First-principles data

Crystal & Symmetry & Theory & Remark & Mixing energy relative to Y2ScAlN4 and In2ScAlN4 in the P2/m structure [meV per atom] \\
\hline
YInScAlN4 & No. 10 & DFT (PBE) & doubtful: the cell and its end members may not have kept one structure & -32.51 \\